DFT results

Task: estimate the r²SCAN result for Ba2SrHfTi2O9 (Cmmm) (-1% biaxial strain in the (001) plane).
Answer: energy relative to the unstrained cell 3.348 meV/atom and mean in-plane stress, positive in tension -3.908 GPa